Compound, Space group, Case, Theory, Remark, ΔE_sub [eV]
Al₂PSb, "R3m, No. 160", "substitutional Si on the Sb site, 1 in 7", MACE-MPA-0 (machine-learned potential), -, 0.5
CdNa₂Pb, "F4̄3m, No. 216", "substitutional Ga on the Cd site, 1 in 8", DFT-r2SCAN, -, 0.6
HgMgSe₂, "P4̄m2, No. 115", "substitutional S on the Se site, 1 in 16", DFT-PBE, -, -0.1
AlBN2, R3m, "Si substituting for N (site 4 of 4), 1 in 16", DFT-PBEsol, doubtful: it includes the strain energy of another functional's geometry, 6.4